Computed values

## Th3P4-type Zr$_3$N$_4$, zirconium self-interstitial
r2SCAN with HSE06 band edges results
remark: further charges may be stable
unpaired-electron count n$_{unp}$ at a net charge of +4: 0.00
unpaired-electron count n$_{unp}$ at a net charge of +2: 0.00
unpaired-electron count n$_{unp}$ at a net charge of +1: 1

## orthorhombic ScOCl (space group Pmmn), chlorine self-interstitial
r2SCAN+rVV10 with HSE06 band edges results
unpaired-electron count n$_{unp}$ at a net charge of +1: 0.00
unpaired-electron count n$_{unp}$ at a net charge of 0: 1
unpaired-electron count n$_{unp}$ at a net charge of -1: 0.00

## In2Ti2O7 (space group C2/m), F on O's site, site 2c at 0 0 0.5
r2SCAN with HSE06 band edges results
remark: further charges may be stable
unpaired-electron count n$_{unp}$ at a net charge of +1: 0.00
unpaired-electron count n$_{unp}$ at a net charge of 0: 1

## Ba2AgSb (space group Fm-3m), C on Sb's site
r2SCAN+rVV10 with HSE06 band edges results
unpaired-electron count n$_{unp}$ at a net charge of 0: 1
unpaired-electron count n$_{unp}$ at a net charge of -1: 0.00

## trirutile-type MgTa$_2$O$_6$, magnesium antisite on the tantalum site
r2SCAN with HSE06 band edges results
remark: further charges may be stable
unpaired-electron count n$_{unp}$ at a net charge of -2: 1
unpaired-electron count n$_{unp}$ at a net charge of -3: 0.00

## BaSi4O9 (space group P-6c2), N on O's site, site 6k at 0.4 0.26 0.25
r2SCAN with HSE06 band edges results
unpaired-electron count n$_{unp}$ at a net charge of +1: 0.00
unpaired-electron count n$_{unp}$ at a net charge of 0: 1
unpaired-electron count n$_{unp}$ at a net charge of -1: 0.00

## CuAu-ordered CuAlS$_2$, aluminum antisite on the sulfur site
r2SCAN with HSE06 band edges results
unpaired-electron count n$_{unp}$ at a net charge of +1: 0.00
unpaired-electron count n$_{unp}$ at a net charge of 0: 1
unpaired-electron count n$_{unp}$ at a net charge of -1: 0.00

## monoclinic Ca$_4$Al$_2$Si$_2$O$_{11}$ (space group C2), aluminum-site magnesium
r2SCAN with HSE06 band edges results
remark: further charges may be stable
unpaired-electron count n$_{unp}$ at a net charge of 0: 1
unpaired-electron count n$_{unp}$ at a net charge of -1: 0.00

## cubic SrTiO$_3$, oxygen-site nitrogen
r2SCAN with HSE06 band edges results
remark: The perfect crystal gains by a distortion that a defect or a carrier set off in another calculation, so it is probably unstable at 0 K, and these numbers are for the undistorted form
unpaired-electron count n$_{unp}$ at a net charge of +3: 2
unpaired-electron count n$_{unp}$ at a net charge of +2: 1
unpaired-electron count n$_{unp}$ at a net charge of +1: 0.00
unpaired-electron count n$_{unp}$ at a net charge of -1: 0.00

## monoclinic Ca$_2$PtSnO$_6$ (calcium platinum tin oxide) (space group P2$_1$/c), vacancy on the platinum sublattice
r2SCAN with HSE06 band edges results
remark: further charges may be stable
unpaired-electron count n$_{unp}$ at a net charge of +2: 0.00
unpaired-electron count n$_{unp}$ at a net charge of 0: 0.00
unpaired-electron count n$_{unp}$ at a net charge of -3: 1
unpaired-electron count n$_{unp}$ at a net charge of -4: 0.00

## diamond cubic Si (space group Fd-3m), interstitial Mn
r2SCAN with HSE06 band edges results
unpaired-electron count n$_{unp}$ at a net charge of +2: 5
unpaired-electron count n$_{unp}$ at a net charge of +1: 4
unpaired-electron count n$_{unp}$ at a net charge of 0: 3

## orthorhombic Sr$_2$MgSb$_2$ (strontium magnesium antimonide) (space group Cmc2$_1$), antimony self-interstitial
r2SCAN+rVV10 with HSE06 band edges results
unpaired-electron count n$_{unp}$ at a net charge of +2: 1
unpaired-electron count n$_{unp}$ at a net charge of +1: 0.00
unpaired-electron count n$_{unp}$ at a net charge of 0: 1
unpaired-electron count n$_{unp}$ at a net charge of -1: 0.00

## tetragonal InPS$_4$ (space group I$\bar{4}$), sulfur self-interstitial
r2SCAN with HSE06 band edges results
unpaired-electron count n$_{unp}$ at a net charge of +2: 0.00
unpaired-electron count n$_{unp}$ at a net charge of +1: 1
unpaired-electron count n$_{unp}$ at a net charge of 0: 0.00
unpaired-electron count n$_{unp}$ at a net charge of -2: 0.00

## β-Si$_3$N$_4$, nitrogen antisite on the silicon site
r2SCAN with HSE06 band edges results
unpaired-electron count n$_{unp}$ at a net charge of +1: 0.00
unpaired-electron count n$_{unp}$ at a net charge of 0: 1
unpaired-electron count n$_{unp}$ at a net charge of -1: 0.00
unpaired-electron count n$_{unp}$ at a net charge of -2: 1
unpaired-electron count n$_{unp}$ at a net charge of -3: 0.00

## K2ThSeS2 (space group C2/m), S vacancy
r2SCAN+rVV10 with HSE06 band edges results
remark: further charges may be stable
unpaired-electron count n$_{unp}$ at a net charge of +2: 0.00
unpaired-electron count n$_{unp}$ at a net charge of +1: 1
unpaired-electron count n$_{unp}$ at a net charge of 0: 0.00

## tetragonal Ga$_2$SiSe (space group I$\bar{4}$2d), silicon antisite on the gallium site
r2SCAN with HSE06 band edges results
unpaired-electron count n$_{unp}$ at a net charge of +1: 0.00
unpaired-electron count n$_{unp}$ at a net charge of 0: 1
unpaired-electron count n$_{unp}$ at a net charge of -1: 0.00

## monoclinic K$_2$Si$_2$O$_5$ (space group Cc), oxygen-site fluorine, site 4a at 0.4 0.08 0.22
r2SCAN with HSE06 band edges results
unpaired-electron count n$_{unp}$ at a net charge of +1: 0.00
unpaired-electron count n$_{unp}$ at a net charge of 0: 1
unpaired-electron count n$_{unp}$ at a net charge of -1: 0.00

## monoclinic BaGa$_2$Ge$_2$O$_8$ (space group P2$_1$/c), germanium antisite on the gallium site, site 4e at 0.07 0.69 0.06
r2SCAN with HSE06 band edges results
unpaired-electron count n$_{unp}$ at a net charge of +1: 0.00
unpaired-electron count n$_{unp}$ at a net charge of 0: 1
unpaired-electron count n$_{unp}$ at a net charge of -1: 0.00

## orthorhombic La$_2$WO$_6$ (lanthanum tungsten oxide) (space group Pmn2$_1$), oxygen-site nitrogen, site 2a at 0 0.45 0.54
r2SCAN with HSE06 band edges results
unpaired-electron count n$_{unp}$ at a net charge of +3: 0.00
unpaired-electron count n$_{unp}$ at a net charge of +2: 1
unpaired-electron count n$_{unp}$ at a net charge of +1: 0.00
unpaired-electron count n$_{unp}$ at a net charge of -1: 0.00

## triclinic CaBi$_6$V$_4$O$_{20}$ (calcium bismuth vanadium oxide) (space group P$\bar{1}$), bismuth antisite on the calcium site
r2SCAN with HSE06 band edges results
remark: further charges may be stable
unpaired-electron count n$_{unp}$ at a net charge of +1: 0.00
unpaired-electron count n$_{unp}$ at a net charge of 0: 1

## rhombohedral Ca3SiO5 (space group R3m), La on Ca's site, site 9b at 0.17 0.83 0.78
r2SCAN with HSE06 band edges results
remark: further charges may be stable; The perfect crystal gains by a distortion that a defect or a carrier set off in another calculation, so it is probably unstable at 0 K, and these numbers are for the undistorted form
unpaired-electron count n$_{unp}$ at a net charge of +1: 0.00
unpaired-electron count n$_{unp}$ at a net charge of 0: 1

## monoclinic Zn$_2$P$_2$S$_6$ (space group C2/m), sulfur-site arsenic, site 8j at 0.25 0.33 0.25
r2SCAN+rVV10 with HSE06 band edges results
remark: further charges may be stable
unpaired-electron count n$_{unp}$ at a net charge of +3: 0.00
unpaired-electron count n$_{unp}$ at a net charge of 0: 1
unpaired-electron count n$_{unp}$ at a net charge of -1: 0.00

## tetragonal ordered BeGe$_{0.5}$Si$_{0.5}$As$_2$ (space group I$\bar{4}$), arsenic-site oxygen
r2SCAN with HSE06 band edges results
unpaired-electron count n$_{unp}$ at a net charge of +1: 0.00
unpaired-electron count n$_{unp}$ at a net charge of 0: 1
unpaired-electron count n$_{unp}$ at a net charge of -1: 0.00

## orthoenstatite-type MgGeO$_3$, magnesium-site lithium, site 8c at 0.16 0.12 0.51
r2SCAN with HSE06 band edges results
remark: further charges may be stable
unpaired-electron count n$_{unp}$ at a net charge of 0: 1
unpaired-electron count n$_{unp}$ at a net charge of -1: 0.00

## trigonal Mg$_2$Al$_2$Se$_5$ (magnesium aluminum selenide) (space group P$\bar{3}$m1), selenium self-interstitial
r2SCAN+rVV10 with HSE06 band edges results
unpaired-electron count n$_{unp}$ at a net charge of +2: 0.00
unpaired-electron count n$_{unp}$ at a net charge of +1: 1
unpaired-electron count n$_{unp}$ at a net charge of 0: 0.00
unpaired-electron count n$_{unp}$ at a net charge of -1: 1
unpaired-electron count n$_{unp}$ at a net charge of -2: 0.00

## orthorhombic Lu$_2$Mo$_3$O$_{12}$, molybdenum self-interstitial
r2SCAN with HSE06 band edges results
unpaired-electron count n$_{unp}$ at a net charge of +5: 1
unpaired-electron count n$_{unp}$ at a net charge of +4: 0.00
unpaired-electron count n$_{unp}$ at a net charge of +3: 1
unpaired-electron count n$_{unp}$ at a net charge of +2: 2
unpaired-electron count n$_{unp}$ at a net charge of +1: 3
unpaired-electron count n$_{unp}$ at a net charge of 0: 2

## orthorhombic Mg$_3$MoN$_4$ (magnesium molybdenum nitride) (space group Pmn2$_1$), vacancy on the nitrogen sublattice, site 4b at 0.23 0.68 0.6
r2SCAN with HSE06 band edges results
remark: further charges may be stable
unpaired-electron count n$_{unp}$ at a net charge of +2: 1
unpaired-electron count n$_{unp}$ at a net charge of +1: 0.00
unpaired-electron count n$_{unp}$ at a net charge of 0: 1
unpaired-electron count n$_{unp}$ at a net charge of -1: 2

## orthorhombic BaGa$_2$Se$_4$ (barium gallium selenide) (space group Cccm), hydrogen interstitial defect
r2SCAN+rVV10 with HSE06 band edges results
unpaired-electron count n$_{unp}$ at a net charge of +1: 0.00
unpaired-electron count n$_{unp}$ at a net charge of 0: 1
unpaired-electron count n$_{unp}$ at a net charge of -1: 0.00

## monoclinic KB$_{21}$H$_{18}$ (space group C2), vacancy on the boron sublattice, site 4c at 0.24 0.19 0.37
r2SCAN with HSE06 band edges results
unpaired-electron count n$_{unp}$ at a net charge of +1: 0.00
unpaired-electron count n$_{unp}$ at a net charge of 0: 1
unpaired-electron count n$_{unp}$ at a net charge of -1: 0.00

## Mg2SnGeP4 (space group I-4), Sn vacancy
r2SCAN with HSE06 band edges results
remark: further charges may be stable
unpaired-electron count n$_{unp}$ at a net charge of +2: 0.00
unpaired-electron count n$_{unp}$ at a net charge of +1: 1
unpaired-electron count n$_{unp}$ at a net charge of 0: 0.00
unpaired-electron count n$_{unp}$ at a net charge of -2: 0.00

## monoclinic Nd(SO$_4$)(OH) (space group P2$_1$/c), vacancy on the oxygen sublattice, site 4e at 0.3 0.67 0.44
r2SCAN with HSE06 band edges results
unpaired-electron count n$_{unp}$ at a net charge of +2: 0.00
unpaired-electron count n$_{unp}$ at a net charge of 0: 0.00
unpaired-electron count n$_{unp}$ at a net charge of -1: 1

## triclinic C$_{22}$H$_8$F$_8$ (space group P$\bar{1}$), vacancy on the fluorine sublattice, site 2i at 0.49 0.99 0.35
r2SCAN+rVV10 with HSE06 band edges results
unpaired-electron count n$_{unp}$ at a net charge of 0: 1
unpaired-electron count n$_{unp}$ at a net charge of -1: 0.00